According to r2SCAN, KOCN (Amm2) has an E_coh of 5.04 eV atom⁻¹.